Computed values

crystal; symmetry; system; method; remark; result; measured
BaHAt; #129; (100) face, 11.8 Å film; PBEsol; -; ionization energy 4.39 eV; -
GaCu2AsSe4; #121; -; r²SCAN+D3(BJ)+SOC; doubtful: the gap is so narrow that the bands may be crossed or inverted; calculated band gap 0.12 eV; -
CuNiLa2Ge2; #187; (11-20) face, 6.2 Å film; HSE06; -; calculated band gap 0.00 eV; -
Fe2BaH6; #191; -; PBEsol; -; lowest optical phonon at the zone centre (negative if imaginary) 115.7 cm⁻¹; -
ordered Cs0.6Rb0.4I; #12; -; r²SCAN; -; volume 55.6 Å³ per atom; -
MnBi2S4; C2/m; neutral Bi vacancy (7-fold site), 28-atom cell, from the pure elements; PBEsol; not the ground state; formation energy 1.33 eV; -
zinc-blende InP; F-43m; -; HSE06; -; calculated smallest direct gap 1.410 eV; band gap = 1.34 eV (298 K)
AlCoLa2O6; #148; (11-20) face, 5.4 Å film; PBEsol+SOC; -; magnetic moment 0.20 μB per atom; -
AlCu2Co2; #139; (001) face, 14.2 Å film; PBEsol; -; work function 4.61 eV; -
HfSr6O8; #225; -; PBEsol; -; "elastic constant C44 56.50 GPa; Poisson's ratio (Hill average) 0.240"; -
Ge2Si5C; #156; neutral C antisite on the Si site (site 4 of 5), 32-atom cell; WC; -; density of states within about 0.4 eV of the Fermi level 0.102 states/eV per atom; -
Cu3Au2Ni4; #12; -; HISS; -; calculated band gap 0.00 eV; -
Ga2Au4Y3; #12; (110) face, 8.2 Å film; HSE06; -; work function 3.46 eV; -
ZrHfCSb; #186; neutral C self-interstitial, 32-atom cell; r²SCAN; -; density of states within about 0.4 eV of the Fermi level 0.416 states/eV per atom; -
Ti2Cr2C3; R-3m; (10-11) surface, 7.6 Å film; PBEsol; -; surface energy 3.22 J/m²; -
Pd3Ag4; Immm; (010) surface, 9.9 Å film; PBEsol; -; density of states within about 0.2 eV of the Fermi level 0.505 states/eV per atom; -